Calculated properties

Task: estimate the r²SCAN result for tetragonal Al₄IrSi₂Sr (#123).
Answer: incompressibility 99 GPa